{"compound": "PtCu₅Al₄", "space_group": "P3m1, trigonal", "system": "-2.4% biaxial strain in the (0001) plane", "method": "r2SCAN", "density of states within about 0.2 eV of the Fermi level [states/eV per atom]": 0.287, "energy relative to the unstrained cell [meV/atom]": 14.70, "mean in-plane stress, positive in tension [GPa]": -7.509}
{"compound": "Ag2ZnSiS2Te2", "space_group": "Pm", "method": "PBEsol", "energy relative to the Fmm2 order [meV/atom]": 1.465}
{"compound": "Y₂GaAl₄Si", "space_group": "Amm2, orthorhombic", "method": "OFR2", "density of states within about 0.2 eV of the Fermi level [states/eV per atom]": 0.240}
{"compound": "In₃Se₂", "space_group": "R3̄m, rhombohedral", "method": "HSE06", "calculated band gap [eV]": 0.00}
{"compound": "B19 VPt", "system": "at 2.5 GPa", "method": "PBEsol", "density of states within about 0.2 eV of the Fermi level [states/eV per atom]": 0.966, "mean Fermi velocity [10⁵ m/s]": 3.187}
{"compound": "FeIr₃", "space_group": "Pm3̄m, cubic", "method": "PET-OMat-S (machine-learned potential)", "remark": "not the ground state", "bulk modulus [GPa]": 150}
{"compound": "SrAgAs", "space_group": "P6̄m2, hexagonal", "method": "PBEsol", "elastic constant C13 [GPa]": 19.65, "elastic constant C33 [GPa]": 83.12, "elastic constant C44 [GPa]": 22.23, "Poisson's ratio (Hill average)": 0.269, "longitudinal speed of sound in a polycrystal [km/s]": 3.996, "transverse speed of sound in a polycrystal [km/s]": 2.245}
{"compound": "WO₃", "space_group": "P4̄2₁m, tetragonal", "method": "optB88-vdW", "remark": "doubtful", "hole mass (harmonic mean over directions) [m_e]": 1.681}
{"compound": "TiCr₂Pt₉", "space_group": "P4/mmm, tetragonal", "method": "PBEsol", "density of states within about 0.4 eV of the Fermi level [states/eV per atom]": 0.866, "spin polarisation near the Fermi level [%]": 52.66, "shear modulus (Hill average) [GPa]": 113.2, "Young's modulus (Hill average) [GPa]": 296.9, "elastic constant C11 [GPa]": 376.7, "elastic constant C12 [GPa]": 207.7}
{"compound": "CrPtF₆", "space_group": "P1̄, triclinic", "system": "spins alternating (001) planes", "method": "HSE06", "largest spin moment on one atom [μB]": 2.551}
{"compound": "Hf₄Ni₄BiSb₃", "space_group": "Amm2, orthorhombic", "method": "rVV10", "volume [Å³/atom]": 21.8}
{"compound": "CrRuCo4Al2", "space_group": "R-3m", "method": "PBEsol", "elastic constant C13 [GPa]": 117.5, "elastic constant C33 [GPa]": 419.1, "elastic constant C44 [GPa]": 80.35, "largest spin moment on one atom [μB]": 1.630, "Poisson's ratio (Hill average)": 0.313, "longitudinal speed of sound in a polycrystal [km/s]": 6.531}